## aqueous [Co(C4H3O6)(H2O)3], octahedral, singlet, ligand bound by 1 alcohol O and 2 carboxyl O, protonated at alcohol O; ligand, in any protonation state: L-tartrate
B3LYP-D4/C-PCM with no outer waters results
r(Co–O), ligand alcohol: 1.836 Å
Co–O(carboxyl) distance: 1.883 Å
d_min(Co–OH2): 1.965 Å
longest Co–O(aqua) distance: 1.996 Å